Simulation summary

Calculations on Ba2Zr2N3F3 (space group P-4m2) with GGA-PBEsol yield an enthalpy of formation of -2.34 eV per atom.
Calculations on Sc2Ge2Te5 (space group P-3m1) (+4.5% biaxial strain in the (0001) plane) with rev-vdW-DF2 yield a V/N of 30.1 Å3/atom.
With PBE+U, we obtain for MgMnGe2O6 (space group C2/c) an enthalpy of formation of -2.33 eV per atom.
With GGA-PBE, we obtain for 4H-zinc monosulfide (+2.4% biaxial strain in the (0001) plane) a cell parameter a of 3.941 Å, a lattice constant c of 12.42 Å, a mass density of 3.874 g/cm3, a mean nearest-neighbour distance of 2.365 Å, a min. Zn–1NN distance of 2.363 Å and a maximum distance from Zn to its first-shell neighbors of 2.394 Å. In the lab, unstrained ZnS (4H, P63mc) shows a = 3.814, c = 12.46 Å. In the lab, unstrained ZnS (wurtzite, P63mc) shows a density of 4.087 g/cm³ (298 K, artificial, 0.15% Fe total impurity).
Calculations on ordered LaScSn0.5Si0.5 (space group I4mm) (+0.5% biaxial strain in the (001) plane) with GGA-PBEsol yield a cell parameter a of 4.420 Å, a lattice constant c of 16.26 Å, a mass density of 5.379 g/cm3, a mean nearest-neighbour distance of 3.016 Å, a min. Sn–1NN distance of 3.048 Å and a maximum distance from Sn to its first-shell neighbors of 3.360 Å.
With PET-OMAD-S (machine-learned potential), we obtain for WMoN2 (space group P-3m1) a V/N of 9.9 Å3/atom.
With rigid-ion Morse (force field), we obtain for BaFe2ZrO6 (space group P4/mmm) (remark: without LO-TO splitting) a highest Γ-point phonon frequency of 881 cm⁻¹.
With rev-vdW-DF2, we obtain for BaPbO2 (space group Pma2) (+3% uniaxial strain along [100]) a computed E_g of 1.59 eV.
With PET-MAD-S 1.6 (machine-learned potential), we obtain for TaNb3VN5 (space group R3m) (at 4 GPa) a V/N of 10.2 Å3/atom.
Calculations on CuSbPI (space group P3m1) with PBE+D3(BJ) yield a computed E_g of 0.00 eV.
With rev-vdW-DF2, we obtain for VSiCSn (space group R3m) a V/N of 16.3 Å3/atom.
With GGA-PBE, we obtain for LiBiHf2O6 (space group C2/m) (+1.6% biaxial strain in the (001) plane) an elastic strain energy of 3.056 meV per atom and an average in-plane normal stress (+ tensile, − compressive) of 2.141 GPa.
With PBE+U, we obtain for Ca3RuFeO6 (space group R-3c) a cell parameter a of 9.340 Å and a lattice constant c of 10.77 Å.
With r²SCAN, we obtain for ordered TaW0.5Mo0.5P2 (space group Pmm2) (+1% uniaxial strain along [100]) a V/N of 15.2 Å3/atom.
With PET-OMAD-S (machine-learned potential), we obtain for W2MoSi6 (space group C222) (-1% biaxial strain in the (010) plane) an elastic strain energy of 3.901 meV per atom and an average in-plane normal stress (+ tensile, − compressive) of -4.794 GPa.
With GGA-PBEsol, we obtain for ordered Hf0.75Zr0.25O2 (space group P-4m2) (+3% biaxial strain in the (110) plane) an average electron effective mass of 1.00 m₀.
With GFN1-xTB (tight binding), we obtain for ordered In0.125Ga0.75Al0.125N (space group Pm) (-1% biaxial strain in the (010) plane) an elastic strain energy of 1.579 meV per atom and an average in-plane normal stress (+ tensile, − compressive) of -1.908 GPa.
With r²SCAN, we obtain for TaW6Mo (space group R-3m) an enthalpy of formation of -0.06 eV per atom.
Calculations on a freestanding sheet of tantalum(IV) telluride with GGA-PBE yield an E_vac − E_F of 4.44 eV.
Calculations on HfTiFe4 (space group P-3m1) with GGA-PBE yield a V/N of 13.5 Å3/atom.
With PBE+D3(BJ), we obtain for TaPtS4 (space group P2/m) an enthalpy of formation of -0.68 eV per atom.
With MACE-MPA-0 (machine-learned potential), we obtain for ordered AgGa0.5Al0.5O2 (space group P-3m1) a G_VRH of 61.74 GPa, a Young's modulus (Voigt–Reuss–Hill average) of 162.6 GPa, a stiffness matrix element C11 of 241.5 GPa, a stiffness matrix element C12 of 86.51 GPa, a stiffness matrix element C13 of 67.08 GPa and a stiffness matrix element C33 of 439.3 GPa.
With GGA-PBEsol, we obtain for hexagonal gadolinium trichloride (+2% uniaxial strain along [0001], other dimensions held) (remark: doubtful) a reciprocal of the direction-averaged inverse hole effective mass of 1.823 m₀.
Calculations on InGa2Sb3 (space group P3m1) with PET-OMAD-S (machine-learned potential) (remark: without LO-TO splitting) yield a highest Γ-point phonon frequency of 207 cm⁻¹.
Calculations on ScFe4Ni5Al2 (space group P4/mmm) with GGA-PBE yield an enthalpy of formation of -0.27 eV per atom.
With HSE06@PBE, we obtain for ordered InSe0.875S0.125 (space group P3m1) (+2.25% shear strain between [11-20] and [0001]) a computed direct band gap of 0.904 eV.
With WC, we obtain for HgZn5Se3Te3 (space group P3m1) an enthalpy of formation of -0.35 eV per atom.
Calculations on NbAg (space group P4/mmm) (+3% biaxial strain in the (001) plane, other dimensions held) with LAK yield a computed E_g of 0.00 eV.
With GGA-PBE, we obtain for NiMn (space group R-3m) a mass density of 8.765 g/cm3, a mean nearest-neighbour distance of 2.458 Å, a cell parameter a of 2.458 Å, a lattice constant c of 12.34 Å and a ⟨d_NN⟩ (Mn site, 12-fold coordination) of 2.479 Å.
Calculations on ordered In0.5Ga0.5S0.25Se0.75 (space group P3m1) with DFT-LDA yield a computed E_g of 0.23 eV.
With HSE, we obtain for ordered PbZnSe0.5S0.5Te (space group P3m1) a computed direct band gap of 1.872 eV.
Calculations on Li2BiVO6 (space group R3) with PET-MAD-S 1.6+D3(BJ) (machine-learned potential) yield a wavenumber of the lowest-lying optical phonon at the Brillouin zone centre (negative if imaginary) of 168.1 cm⁻¹.